Computed values

formula & space group & method & remark & mixing enthalpy with respect to C2/m TiSn3S4Te4 and C2/m TiSn3S4Se4 [meV atom⁻¹] \\
\hline
S4Se2Sn3Te2Ti & C2/m & LDA & doubtful: it includes the strain energy of another functional's geometry & -2.617 \\